DFT results

| Formula | Functional | Remark | Result |
|---|---|---|---|
| anti-ThCr2Si2-type Gd2BiO2(101)/InSe(0001) (P63/mmc) interface | r2SCAN+rVV10 | this method failed a lab check: work of separation | work of separation 0.496 J/m² |
| interface between Zn and BeTe(110) | r2SCAN with HSE06 band edges | this method failed a lab check: a barrier's change between two contacts on one III–V crystal; this method failed a lab check: a barrier's change between two nitrides or other such compounds on Si or Ge | electron barrier 1.59 eV; hole barrier 0.814 eV |